Simulation summary

r²SCAN+rVV10 gives a free-standing (211) slab of antipolar orthorhombic (Pbca) Hf0.5Zr0.5O2 with 5 cation layers (top and bottom each with 4 replacement(s) of one O by 2 F per 90 Å² cell, alternating atomic layers of Hf and Zr, (hkl) in the 10.0 × 5.2 × 5.1 Å setting) (remark: not checked against measurements) an E_surf (mean of both faces, relative to the crystal and free HF and H2O at 0 K) of -0.1 J m⁻², an energy measured from bulk monoclinic (P21/c) and reservoirs of free HF and H2O at 0 K of 4.4 meV per cation, a total energy of the corresponding bulk phase relative to the bulk m-phase (P21/c) of 21.6 meV per cation, an oxygen-to-fluorine substitution energy of the bare film per O replaced by 2 F (reactant HF, byproduct H2O, negative if favorable) of -2.280 eV, a magnitude of the vacuum-level offset between the two faces of 0.07 eV and an ionisation energy minus that of the adsorbate-free film (taken from the bulk valence band edge, mean of both sides) of 0.82 eV.
HSE06 on r²SCAN geometries gives an O atom (bonded to 2 In and 2 Ga; 2.35 Å from the defect) at an O vacancy (charge 0; the missing O was bonded to 3 In and 1 Ga; nearest metals Ga at 1.5 Å, In at 2.0 Å, In at 2.4 Å, In at 2.5 Å and Ga at 3.5 Å) in amorphous In-Ga oxide (In:Ga = 1:1) (remark: such values missed their lab check; a learned potential made the glass) a nuclear quadrupole coupling constant C_Q of ¹⁷O of 3.56 MHz.
r²SCAN+rVV10 gives layered hexagonal (held flat) Al0.67Sc0.33N with Zn on 2.08% of the cation sites and Hf on 2.08% of the cation sites (stress-free, one quasi-random Al30Sc16HfZnN48 cell) (remark: not checked against measurements) a lattice parameter a of 3.439 angstrom and a unit-cell dimension along the c axis of 4.307 angstrom.
DD-RSH-CAM gives interstitial Fe in luzonite Ga3AlAs4 (P-43m) (an ordered alloy) (remark: a lower state may be missing; a less sure level; less sure for a partly filled d or f shell; this method missed its lab check) a (+/2+) level relative to the valence band maximum of 0.94 eV and a (+/2+) level's depth below the conduction band minimum of 0.95 eV.
HSE06 ΔSCF on r²SCAN+rVV10 geometries predicts that a Si atom (in C3H9Si; bonded to 3 C, and to O of the surface) of reacted SiHMe3 (split into C3H10OSi (with OH from the slab, with no bond to the surface) and H (on Si)) on Si0.5Ge0.5(100), with OH on each dimer's Si and H on its Ge, on alternate sides of the row (coverage 0.82 per nm²) (remark: its lab check passed, but had no case like this; one random arrangement of the alloy; other products may be lower) has an EB(Si 2p3/2) (adsorbate-free surface E_vac = 0, calibrated to one experimental line) of 105.19 eV and a Si 2p3/2 BE shift from the substrate signal of 1.46 eV.
PBEsol on rescaled r²SCAN geometries gives an excess carbon atom in a-Ti35Al15N50 (in one cell, at the most stable site, with nearby atoms Ti 2.04, Al 2.07, Ti 2.13, Ti 2.14, Ti 2.24, Ti 2.25 Å away, without zero-point energy) (remark: not checked against measurements; a most stable site has a host atom moved to another place, and a lower one may have been missed; a learned potential made the glass) a solution energy at the most stable site per atom, relative to diamond of -0.20 eV.
harmonic transition-state theory on r²SCAN+rVV10//rev-vdW-DF2 predicts that the Si3H8* → SiH3SiHSiH3* + H* step on Co/Si-terminated CoSi(100) carrying 1.3 preadsorbed N,N'-diisopropylacetamidinate (iPr-amd) ligands per nm² (1.56 nm² cell, iPr-amd: N,N'-diisopropylacetamidinate) (remark: the same calculation in rev-vdW-DF2 missed its lab check on clean surfaces' barriers; an adsorbate has partly split; an adsorbed state may be short-lived; it may split as it lands; the slab's lower magnetic state isn't used) has a 200 °C forward rate constant, log10(k/s⁻¹) of 11.0, a 300 °C forward rate constant, log10(k/s⁻¹) of 11.4 and a 400 °C forward rate constant, log10(k/s⁻¹) of 11.7.
r²SCAN predicts that an N vacancy near the heterointerface of Al0.5Ga0.5N grown pseudomorphically on GaN(0001) (1.6 Å into the GaN from interface 1, the Ga face, (0001), of GaN against Al0.5Ga0.5N, total charge +2, reaction: H in the N vacancy → the vacancy + H on a nearby anion) (remark: one path at one site in one model; not checked against measurements) has a forward activation energy of 2.28 eV, a reverse barrier of 0.90 eV and a reaction energy, ΔE of 1.38 eV.
r²SCAN ΔSCF on r²SCAN+rVV10 geometries predicts that a C atom (in C6H6N; bonded to H and 2 C; one of 5 alike) of the adsorbed product of the step OH* + aniline → NHPh* + H2O on hydroxylated anatase TiO2(001), with 4.7 terminal OH per nm² (coverage 0.78 per nm²) (remark: not checked against measurements; the real surface's full reconstruction is left out; the product may have lower forms) has a core-level C 1s binding-energy shift (relative to C bonded to H and 2 C in gaseous aniline, C-C 1.39 to 1.40 Å) of -0.61 eV, an initial-state part of the C 1s shift (relative to C bonded to H and 2 C in gaseous aniline, C-C 1.39 to 1.40 Å) of 0.78 eV and a final-state (screening) part of the C 1s shift (relative to C bonded to H and 2 C in gaseous aniline, C-C 1.39 to 1.40 Å) of -1.39 eV.
RPBE//rev-vdW-DF2 predicts that CH3O on PF3/Rh(111) at a precoverage of 3.0 PF3/nm² (slab cell with a surface area of 1.01 nm²) (remark: the same calculation in rev-vdW-DF2 missed its lab check on clean surfaces) has a formation energy relative to CH4(g), H2O(g) and H2(g) of 1.72 eV and a weakening of adsorption relative to the clean surface (positive if weaker) of 0.04 eV.
RPBE//rev-vdW-DF2 predicts that the loss of one H atom from adsorbed CH3CH(CH3)CH(CH3)CH3 to the Al/Ru-terminated RuAl(110) surface, leaving CH3CH(CH3)C(CH3)CH3* and H* (remark: not checked against measurements) has a ΔE of reaction with adsorbates at infinite separation of 0.76 eV.
rev-vdW-DF2 gives the surface reaction SiBr2_ads → SiBr_ads + Br_ads on tetragonal MoSi2(110) terminated by both Mo and Si atoms (remark: this method missed its lab check) a forward barrier Ea,fwd, referenced to the adsorbed reactant of 0.40 eV and an apparent activation barrier, referenced to the gas-phase reactant of -2.66 eV.
r²SCAN gives La_Si in titanium silicon carbide (Ti3SiC2) (P63/mmc) (remark: not checked against measurements) a dissolution energy of La with elemental bulk La and Si as reference states of 2.81 eV.
PBEsol on rescaled r²SCAN geometries predicts that a free-standing 0.42 nm diameter [110] nanowire of molybdenum (Mo) (Im-3m) (4 atoms per unit cell, T = 300 K, transport along the wire axis) (remark: not checked against measurements) has a ballistic conductance at E − EF = -0.2 eV of 4.00 G₀, a ballistic conductance at E − EF = -0.1 eV of 4.00 G₀, a ballistic conductance at E − EF = +0.1 eV of 4.47 G₀ and a ballistic conductance at E − EF = +0.2 eV of 4.40 G₀.
optB86b-vdW gives CdI2-type ZnBr2 on ZrS2 in antiparallel AbC AcB stacking (stacking notation starts at the bottom, capitals mark anions, common in-plane lattice imposed on the layers) (remark: not checked against measurements) a VBM energy with the top-side vacuum level set to zero of -6.505 eV and an E_CBM − E_vac (top side) of -5.299 eV.
r²SCAN+rVV10 gives the Re_4 cluster on the clean wurtzite ZnO(10-10) surface (prior to any reaction with the substrate) (remark: this method missed its lab check; rests on an intact structure that is metastable against reacting with the surface) an E_upright/heaped − E_flat of 0.73 eV.